Computed values

We ran DFT (r2SCAN) on Bi3NbO9Ti in I4mm and found that its abs(C_Q) for Nb is 40.0 MHz and its highest-frequency Nb NQR line is 6.66 MHz.

We ran r2SCAN+rVV10 on Br7PoSb3 in Cm and found that its average volume of antimony atoms by Bader partitioning is 22.6 Å^3, its average volume of polonium atoms by Bader partitioning is 40.2 Å^3 and its average volume of bromine atoms by Bader partitioning is 38.0 Å^3.

When Br3HPu2 in C2/m is calculated with r2SCAN+U, the D(E_F) is 0.73 per eV per atom.

We ran DFT (r2SCAN) on Zr2Ti2Co2In5 in P2/m and found that its plasma energy is 2.51 eV, its root-mean-square Fermi velocity is 3.67 ×10⁵ m/s, its ρ_0 × λ is 30.5 ×10⁻¹⁶ Ω m², its minimum unscreened plasma frequency is 1.26 eV, its maximum plasma frequency is 3.47 eV and its resistivity scaling figure of merit ρλ for the best axis is 16.4 ×10⁻¹⁶ Ω m².

We ran DFT (r2SCAN) on YNiCu11 in C2/m and found that its Y-site V_zz is -1.40 ×10²¹ V/m², its asymmetry parameter η of the Y EFG tensor is 0.97, its Ni-site V_zz is 2.80 ×10²¹ V/m², its asymmetry parameter η of the Ni EFG tensor is 0.99, its abs(C_Q) for Ni is 11.0 MHz and its highest-frequency Ni NQR line is 6.32 MHz.

When Ir2O12RuSr6 in C2/m is calculated with DFT (r2SCAN), the plasma energy is 1.77 eV, the root-mean-square Fermi velocity is 2.57 ×10⁵ m/s, the ρ_0 × λ is 46.4 ×10⁻¹⁶ Ω m², the minimum unscreened plasma frequency is 0.27 eV, the maximum plasma frequency is 2.50 eV and the resistivity scaling figure of merit ρλ for the best axis is 25.4 ×10⁻¹⁶ Ω m².

When ordered FeI2.5Br0.5 in P1 is calculated with r2SCAN+U+rVV10, the energy above hull (E_hull) is 131 meV per atom, the theoretical density is 4.49 g cm⁻³ and the DFT+SOC formation energy is -0.262 eV per atom.

We ran DFT (r2SCAN) on GaHfRh2 in P4/mmm and found that its Ga-site V_zz is 2.71 ×10²¹ V/m², its asymmetry parameter η of the Ga EFG tensor is 0.00, its abs(C_Q) for Ga is 11.2 MHz and its highest-frequency Ga NQR line is 5.61 MHz.